Calculated properties

Compound, Case, Method, Remark, ⁹¹Zr anisotropic hyperfine coupling constant b (A∥ = a + 2b) [MHz]
monoclinic O₂Zr, "Ti_{Zr}–Si_{Zr} pair, charge +1, spin 1/2, about C1 symmetry, nucleus: Zr with 7 O at 2.04 to 2.27 Å, 2.24 Å from the atom with the most spin", hybrid DFT (HSE06), "a lower, rearranged state exists; the isotropic part lacks core polarization", 0.29